formula, case, functional, remark, transition-state energy (relative to the separated reactants) [eV], activation barrier (from the adsorbed state) [eV], "shift of the transition-state energy by the inhibitor (inhibited less uninhibited surface, each at its best site) [eV]", reaction energy (from the separated reactants to the adsorbed products) [eV], reaction energy (from the separated reactants to the separated products) [eV]
a-SiO2 slab with 4.1 surface OH per nm², "reaction O-H* + HfCl4 → O-HfCl3* + HCl at a full inhibitor layer of benzotriazole (bound by benzotriazole + OH* → C6H4N3* + H2O; 2.1 per nm²), 1.45 nm² cell", ωB97M-V//r2SCAN+rVV10, not checked against measurements; one patch of a glass that a learned potential made; the slab has a lower form, -0.27, 0.95, 0.44, -0.41, -0.27